First-principles data

| Crystal | Space group | Case | Functional | Volume [Å³ per atom] |
|---|---|---|---|---|
| Mn2Ge | P6_3/mmc | ε_biax = -0.5% in the (0001) plane | r²SCAN+rVV10 | 13.4 |
| Ga3AlSbAs3 | Pm | - | PET-OMat-S (machine-learned potential) | 25.2 |
| In3Al4As7 | R3m | - | PET-OMAD-S (machine-learned potential) | 25.1 |
| CaTlO6I | P312 | - | DFT-PBEsol | 14.1 |
| Sr2K2NiO2Se2 | I4/mmm | - | DFT-PBEsol | 20.2 |
| CdPb3Te4 | Pmm2 | - | DFT-HSE06 | 33.7 |
| magnesium cyanamide | R-3m | - | CHGNet 0.3.0 (machine-learned potential) | 11.3 |
| CdSnBiSb | Cm | - | HISS | 36.0 |
| LaRu | Pm-3m | - | rev-vdW-DF2 | 22.1 |
| LuCdPO | R-3m | - | DFT-r2SCAN | 17.7 |
| HfVAl2 | I4/mmm | - | DFT-HSE06 | 16.4 |
| Al3InO4 | Amm2 | - | SevenNet-l3i5 (machine-learned potential) | 14.9 |